DFT results

We ran DFT-r2SCAN on the (100) surface plane of Y₂SiTe (space group I4₁/amd) and found that its WF is 3.88 eV.
When the (310) surface plane of Ti₄NbC₄ (space group I4/m) is calculated with DFT-r2SCAN, the WF is 4.03 eV.
When the (001) surface plane of PrPdHg₅ (space group P4/mmm) is calculated with DFT-r2SCAN, the WF is 3.96 eV.
We ran DFT-r2SCAN on the (100) surface plane of Sc₂NiGe (space group P2₁/m) (treated as non-magnetic) and found that its WF is 3.29 eV.